Calculated properties

[Au(H₂O)₄]³⁺(aq) + C₃H₄N₂(aq) ⇌ [Au(C₃H₄N₂)(H₂O)₃]³⁺(aq) + H₂O, ligand, in any protonation state: imidazole by LC-ωPBE-D3(BJ)/SMD//B3LYP-D4 with no outer waters (remark: the same calculation in ωB97M-V/SMD missed its lab check; the method's mean absolute error on like measurements is 8.8 log units) → log10 K_assoc at T = 25 °C 22.6
the aqueous equilibrium [Ga(H2O)6]³⁺ + C3H5NO2S²⁻ ⇌ [Ga(C3H5NO2S)(H2O)3]⁺ + 3 H2O, ligand, in any protonation state: L-cysteinate by ωB97M-V/SMD//B3LYP-D4 with 12 explicit outer waters plus a DLPNO-CCSD(T) correction found without them (remark: the same calculation in ωB97M-V/SMD missed its lab check; the method's mean absolute error on like measurements is 2.3 log units) → log10 K_assoc at T = 25 °C 19.4
the aqueous equilibrium [In(H2O)6]³⁺ + C6H5O⁻ ⇌ [In(C6H5O)(H2O)5]²⁺ + H2O, ligand, in any protonation state: phenolate by PBE0-D3(BJ)/SMD//B3LYP-D4 with no outer waters (remark: the same calculation in ωB97M-V/SMD missed its lab check; the method's mean absolute error on like measurements is 8.8 log units) → log10 K_assoc at T = 25 °C 15.0
reaction of the [Al(C₆H₄O₂)(H₂O)₄]⁺ cation with the C₆H₄O₂²⁻ dianion in water to produce [Al(C₆H₄O₂)₂(H₂O)₂]⁻ plus 2 H₂O, ligand, in any protonation state: catecholate by PBE0-D3(BJ)/SMD//B3LYP-D4 with no outer waters (remark: the same calculation in ωB97M-V/SMD missed its lab check; the method's mean absolute error on like measurements is 8.8 log units) → log10 K_assoc at T = 25 °C 32.7
formation of the neutral complex [Cu(CO₃)(H₂O)₄] from [Cu(H₂O)₆]²⁺ and CO₃²⁻ with release of 2 H₂O in aqueous solution, ligand, in any protonation state: carbonate by PBE0-D3(BJ)/SMD//B3LYP-D4 with 12 explicit outer waters (remark: the same calculation in ωB97M-V/SMD missed its lab check; the method's mean absolute error on like measurements is 2.2 log units) → log10 K_assoc at T = 25 °C 12.7
[Co(H₂O)₆]³⁺(aq) + C₃H₄N₂(aq) ⇌ [Co(C₃H₄N₂)(H₂O)₅]³⁺(aq) + H₂O, ligand, in any protonation state: imidazole by LC-ωPBE-D3(BJ)/SMD//B3LYP-D4 with no outer waters (remark: the same calculation in ωB97M-V/SMD missed its lab check; the method's mean absolute error on like measurements is 8.8 log units; a ligand is largely a radical, so the oxidation state is only formal; a species may have a lower form) → log10 K_assoc at T = 25 °C 14.6
formation of [Ba(C₅H₇O₂)(H₂O)₇]⁺ from [Ba(H₂O)₉]²⁺ and C₅H₇O₂⁻ with release of 2 H₂O in aqueous solution, ligand, in any protonation state: acetylacetonate by r2SCAN-D4/SMD//B3LYP-D4 with no outer waters (remark: the same calculation in ωB97M-V/SMD missed its lab check; the method's mean absolute error on like measurements is 8.8 log units) → log10 K_assoc at T = 25 °C 5.8
the aqueous equilibrium [Ru(H2O)6]³⁺ + P2O7⁴⁻ ⇌ [Ru(P2O7)(H2O)4]⁻ + 2 H2O, ligand, in any protonation state: pyrophosphate by r2SCAN-D4/SMD//B3LYP-D4 with no outer waters (remark: the same calculation in ωB97M-V/SMD missed its lab check; the method's mean absolute error on like measurements is 8.8 log units) → log10 K_assoc at T = 25 °C 52.1
[Ga(H₂O)₆]³⁺(aq) + C₅H₅N(aq) ⇌ [Ga(C₅H₅N)(H₂O)₅]³⁺(aq) + H₂O, ligand, in any protonation state: pyridine by r2SCAN-D4/SMD//B3LYP-D4 with 12 explicit outer waters (remark: the same calculation in ωB97M-V/SMD missed its lab check; the method's mean absolute error on like measurements is 1.9 log units) → log10 K_assoc at T = 25 °C 3.6
displacement of one H₂O from [Cu(H₂O)₆]²⁺(aq) by C₂H₂N₃⁻(aq) to form [Cu(C₂H₂N₃)(H₂O)₅]⁺(aq), ligand, in any protonation state: 1,2,4-triazole by PBE0-D3(BJ)/SMD//B3LYP-D4 with 12 explicit outer waters (remark: the same calculation in ωB97M-V/SMD missed its lab check; the method's mean absolute error on like measurements is 2.2 log units) → log10 K_assoc at T = 25 °C 9.2
ligand substitution [Zn(H₂O)₆]²⁺ + HPO₄²⁻ ⇄ [Zn(HPO₄)(H₂O)₅]⁰ + H₂O in aqueous medium, ligand, in any protonation state: phosphate by LC-ωPBE-D3(BJ)/SMD//B3LYP-D4 with no outer waters (remark: the same calculation in ωB97M-V/SMD missed its lab check; the method's mean absolute error on like measurements is 8.8 log units) → log10 K_assoc at T = 25 °C 13.0
the aqueous equilibrium [Ru(H2O)6]³⁺ + C3H4N2 ⇌ [Ru(C3H4N2)(H2O)5]³⁺ + H2O, ligand, in any protonation state: imidazole by r2SCAN-D4/SMD//B3LYP-D4 with 12 explicit outer waters (remark: the same calculation in ωB97M-V/SMD missed its lab check; the method's mean absolute error on like measurements is 1.9 log units) → log10 K_assoc at T = 25 °C 7.8